TiPt2Cu [I4/mmm, no. 139], (100)-oriented surface, 3.9 Å film
functional: r²SCAN
surface energy γ: 2.31 J/m²